r2SCAN+rVV10 run on free-standing HfO₂ slab (parent phase: tetragonal P42/nmc, orientation: (110), cation layers: 6), Miller indices referred to a 3.6 × 3.6 × 5.2 Å cell, 1 HF adsorbed per 26 Å² surface cell on each side (remark: not checked against measurements; it may have no barrier to the lower form; only metastable) finished: CN_eff (cation layer 1 from the surface, two-face average) = 6.2, CN_eff (cation layer 2 from the surface, two-face average) = 7.1, CN_eff (cation layer 3 from the surface, two-face average) = 6.7
r2SCAN+rVV10 run on M-phase (P21/c) Hf₀.₅Zr₀.₅O₂ (110) film with 8 layers of metal ions and vacuum on both sides, alternating Hf and Zr planes, 5 H₂O adsorbed per 38 Å² cell on each surface (remark: not checked against measurements; some molecules are loosely bound and turn easily; sensitive to the arrangement of H) finished: effective co-ordination number of cation layer 1, counting inwards from the face whose vacuum level is higher = 6.7, effective co-ordination number of cation layer 2, counting inwards from the face whose vacuum level is higher = 6.8, effective co-ordination number of cation layer 3, counting inwards from the face whose vacuum level is higher = 6.7, effective co-ordination number of cation layer 4, counting inwards from the face whose vacuum level is higher = 6.7, effective co-ordination number of cation layer 5, counting inwards from the face whose vacuum level is higher = 6.8, effective co-ordination number of cation layer 6, counting inwards from the face whose vacuum level is higher = 6.7